First-principles data

AgCaPtSr [Amm2] by r²SCAN → states at the Fermi level 0.38 per eV per atom